First-principles data

Pt_6 on fully CH3-terminated Si(111) (one CH3 on each top Si atom), most stable cluster geometry obtained, surface reaction not included by rev-vdW-DF2 (remark: the same calculation in r2SCAN+rVV10 missed its lab check; a larger cell may hold a lower, longer shape; includes a reaction with the surface; rests on an intact structure that is metastable against reacting with the surface) → E_b = [n E_adatom/slab − E_cluster/slab − (n − 1) E_slab]/n -0.51 eV, dissociation energy for loss of one atom as an isolated adatom 0.24 eV
amorphous InGaZnO4 with 6.9 OH per nm², surface Ga atom (bonded to 4 O, and to N of the adsorbate; 2.6 Å below the adsorbate-free surface's top heavy atom) beside intact adsorbed N2H4, coverage 0.86 per nm² by r2SCAN ΔSCF on r2SCAN+rVV10 geometries (remark: its lab check passed, but had no case like this; one small patch, and a learned potential made the glass; the surface is metastable, as it has a lower form) → Ga 2p3/2 binding energy shift relative to the substrate peak 0.27 eV, ΔBE_initial(Ga 2p3/2) vs. substrate peak -0.04 eV, final-state relaxation term in BE(Ga 2p3/2) − BE(substrate Ga 2p3/2) 0.31 eV
amorphous Ga-Zn oxide (Ga:Zn = 1:5), Zn atom (bonded to 4 O; 3.60 Å from the defect) at an O vacancy (charge 0; the missing O was bonded to 4 Zn; nearest metals Zn at 1.5 Å, Zn at 1.6 Å, Zn at 2.3 Å, Zn at 2.4 Å and Zn at 3.6 Å) by HSE06 on r2SCAN geometries (remark: such values missed their lab check; a learned potential made the glass; the sign means little, as η is near 1) → ⁶⁷Zn quadrupolar coupling constant C_Q -21.3 MHz
α-GaN, gallium vacancy complexed with an interstitial hydrogen atom, charge 0, spin 1, about Cs symmetry, nucleus: Ga with 4 N at 1.93 to 1.95 Å, 1.93 Å from the atom with the most spin, mean of 2 alike, the higher in isotropic coupling's size of 2 such by PBEsol on HSE06 geometries (remark: the isotropic part lacks core polarization) → isotropic hf interaction constant a of ⁶⁹Ga -41.1 MHz, ⁶⁹Ga anisotropic hyperfine parameter b (A∥ = a + 2b) -0.90 MHz
WSi2 (space group I4/mmm), C11b structure, uniaxial strain perpendicular to (100), in-plane lattice parameters fixed by r2SCAN meta-GGA → interatomic distance for the most elongated Si–Si neighbor pair under 15% tensile strain 2.798 Å
SiH(NMe2)3 adsorbed on bare Ir(111), not dissociated, surface concentration 0.98E14 cm-2 by vdW-DF2 (remark: at best metastable, as a reacted form is lower in r2SCAN+rVV10) → shortest adsorbate–surface H–Ir distance 1.79 Å
a-Al2O3 (7.2 OH/nm²), reaction O-H* + MoOCl4 → O-MoOCl3* + HCl at a full inhibitor layer of acetic acid (bound by AcOH + OH* → C2H3O2* + H2O; 5.4 per nm²), less one molecule per cell,, surface cell area 1.11 nm² by r2SCAN+rVV10 (remark: a surface atom is drawn up, over an unknown barrier; an unconfirmed saddle; one patch of a glass that a learned potential made; the reference layer relaxed to a lower form; the slab has a lower form) → TS bond length of the reacting H–Cl pair 1.52 Å, TS bond length of the reacting Mo–O pair 1.88 Å, TS bond length of the reacting O–H pair 1.26 Å, TS bond length of the reacting Mo–Cl pair 2.94 Å
α-cristobalite SiO2(101) surface with a single-silanol density of 4.9 nm⁻², reaction O-Sn(NMe2)3* + H → O-Sn(NMe2)2* + HNMe2 (ligand's removal by a hydrogen atom; following O-H* + Sn(NMe2)4 → O-Sn(NMe2)3* + HNMe2; the grafted Sn is bonded to one O of the surface), 1.63 nm² supercell by rev-vdW-DF2//r2SCAN+rVV10 (remark: not checked against measurements; the surface has already gained unpaired spins) → adsorption energy prior to reaction, negative for binding -0.99 eV
the reaction BN* → B* + N* on Co/Si-terminated CoSi(100) by harmonic transition-state theory on optB88-vdW//rev-vdW-DF2 (remark: the same calculation in rev-vdW-DF2 missed its lab check on barriers; the saddle has no imaginary mode on a rigid slab) → log₁₀ of the forward rate constant k_f (s⁻¹) at 200 °C -6.0, log₁₀ of the forward rate constant k_f (s⁻¹) at 300 °C -2.8, log₁₀ of the forward rate constant k_f (s⁻¹) at 400 °C -0.5, base-10 logarithm of the per-site reverse rate constant in s⁻¹ at 300 °C and unit coverages 9.2
HCHO(ads) → CH2(ads) + O(ads) on Si-terminated tetragonal MoSi2(112) by harmonic transition-state theory on RPBE//rev-vdW-DF2 (remark: the surface itself rearranges) → log₁₀ of the forward rate constant k_f (s⁻¹) at 200 °C 3.7, log₁₀ of the forward rate constant k_f (s⁻¹) at 300 °C 5.4, log₁₀ of the forward rate constant k_f (s⁻¹) at 400 °C 6.6, base-10 logarithm of the per-site reverse rate constant in s⁻¹ at 300 °C and unit coverages -0.8, log10 of the fraction of gas-phase collisions with the surface that lead to reaction at 300 °C -2.3
the gas-phase ligand exchange NbH3Cp2 + SiH3N(CH3)2 → NbH2(N(CH3)2)Cp2 + SiH4 by PW6B95-D3(BJ)//ωB97X-D3(BJ) (remark: not checked against measurements) → enthalpy of the singlet transition state relative to the separated reactants at 298 K 126.5 kJ mol⁻¹
CoCp(CO) adsorbed on Si-terminated CoSi2(111) by RPBE//rev-vdW-DF2 (remark: the same calculation in rev-vdW-DF2 missed its lab check) → reaction energy to form it from solid cobalt and gaseous CH4, H2O and H2 8.05 eV
an O vacancy near the interface of amorphous Al2O3 on bixbyite In2O3(001), 5.1 Å into the amorphous Al2O3 from interface 2, total charge 0, reaction: the O vacancy + H2 → 2 H on its cations by r2SCAN+rVV10 (remark: one path at one site in one model; not checked against measurements) → final-state energy relative to the isolated neutral site and gas-phase H2 -1.18 eV
Al3Ta (space group I4/mmm), D0_22 structure by r2SCAN + defect scattering theory (remark: not checked against measurements; only the initial slope, as a whole at.% may add far less; may not be converged with the cell's size; spin-orbit coupling would change it) → off-stoichiometry residual resistivity coefficient per at.% Ta excess, for Ta atoms occupying 2b Al sites at low defect concentration 80.4 uOhm cm
ligand exchange [Mg(H2O)6]²⁺ + C2H4NO2⁻ ⇄ [Mg(C2H4NO2)(H2O)4]⁺ + 2 H2O in aqueous medium, ligand, in any protonation state: glycinate by r2SCAN-D4/SMD//B3LYP-D4 with 12 explicit outer waters (remark: the same calculation in ωB97M-V/SMD missed its lab check; the method's mean absolute error on like measurements is 1.9 log units) → common logarithm of the equilibrium binding constant at 25 °C 4.7
amorphous In-Ga-Zn oxide (In:Ga:Zn = 3:1:1), H atom (neighbours In at 1.86 Å (which has 4 O), Zn at 2.05 Å (3 O); nearest O at 2.73 and 2.82 Å) at an O vacancy holding two H (charge +2; as one H on metal and a hydroxyl; the missing O was bonded to 2 In and 2 Zn; nearest metals In at 2.0 Å, Zn at 2.2 Å, In at 2.4 Å, Zn at 2.7 Å and Zn at 3.1 Å) by r2SCAN meta-GGA (remark: such values missed their lab check, which had only other elements; a learned potential made the glass) → C_Q(²H) 0.038 MHz, EFG tensor asymmetry 0.51
an O vacancy near the interface of HfO2 on Si(001), 2.6 Å into the amorphous HfO2 from interface 2, the lower (001) face of Si against HfO2, at a site bonded to 3 Hf by HSE06 hybrid DFT (remark: one site in one model; shallow levels aren't counted; a lower structure may be missing) → defect charge stable across the Si bandgap 2 e
reaction Ru(tmm)(CO)3* + O* → Ru(tmm)(CO)2* + CO2* on Ru(0001), tmm: trimethylenemethane by optB88-vdW//rev-vdW-DF2 (remark: this method puts whole depositions too far uphill) → reaction energy for separately adsorbed reactants and products 0.60 eV
gas-phase reaction Ti(OMe)3(OiPr) → Ti(OH)(OMe)3 + propene by ωB97M-V//PBE0-D3(BJ) (remark: not checked against measurements) → enthalpy of reaction at 298 K 69.4 kJ mol⁻¹, ΔG (298 K, 1 bar) 15 kJ mol⁻¹, ΔG (500 K, 1 bar) -24 kJ mol⁻¹, ΔG (700 K, 1 bar) -64 kJ mol⁻¹
4H-SiC (space group P63mc), interstitial Ir, net spin 1 μB at charge +2 and 0 μB at charge +1, in a metastable form at charge +1 by DD-r2SCAN (remark: one charge is never the lowest (negative U); a lower electronic state was found; such barriers missed their lab check, and real ones can be far lower) → classical hole capture barrier at charge +1 from the configuration coordinate diagram 0.76 eV, hole capture barrier from Marcus theory (initial charge state +1) 0.37 eV
gaseous AlH2(hmds), name: (bis(trimethylsilyl)amido)dihydridoaluminium by ωB97M-V//ωB97X-D3(BJ) → energy change of the cation on relaxation from the neutral geometry -0.68 eV
amorphous Ga2O3, O atom (bonded to 3 Ga; 2.72 Å from the defect) at interstitial H (charge +1; as a hydroxyl; nearest metals Ga at 2.5 Å, Ga at 2.6 Å, Ga at 2.6 Å, Ga at 3.2 Å and Ga at 3.3 Å) by r2SCAN meta-GGA (remark: such values missed their lab check; a learned potential made the glass) → electric quadrupole coupling constant C_Q of the O-17 nucleus 4.75 MHz, EFG tensor asymmetry 0.32
Mo(110) surface with a 1/2 ML (2×1) oxygen overlayer in threefold sites, surface O atom (bonded to 3 Mo, and to Hf of the adsorbate; 0.2 Å above the adsorbate-free surface's top heavy atom; one of 2 alike) beside intact adsorbed HfCp(NMe2)3, coverage 0.89 × 10¹⁴ cm⁻² by RPBE ΔSCF on r2SCAN+rVV10 geometries (remark: its lab check passed, but had no case like this; at best metastable, as a reacted form is lower) → O 1s binding energy (referenced to the Fermi level, calibrated to one measured line) 530.44 eV
gas-phase reaction AlH2(Me-amd) → AlH2 + Me-amd, Me-amd: N,N'-dimethylacetamidinate by rev-vdW-DF2//PBE0-D3(BJ) (remark: not checked against measurements) → enthalpy of reaction at 298 K 471.9 kJ mol⁻¹